First-principles data

At the r2SCAN+rVV10, with independent particles level, Y5Ga2Sb2 (Cmce) shows an extinction coefficient k of the film at 365 nm of 1.75 and a film n at 365 nm of 2.63.
At the r2SCAN+U with the gap of HSE06, with independent particles level, Ruddlesden–Popper O7Sr3V2 (I4/mmm) shows an extinction coefficient k of the film at 365 nm of 0.00 and a film n at 365 nm of 2.45.
According to r2SCAN, with independent particles, Nd2Cu2Hg (P4/mbm) has an extinction coefficient k of the film at 365 nm of 2.60 and a film n at 365 nm of 2.43.
According to r2SCAN+rVV10, with independent particles, Be2Ni3Si (P-3m1) has an extinction coefficient k of the film at 365 nm of 1.58 and a film n at 365 nm of 1.95.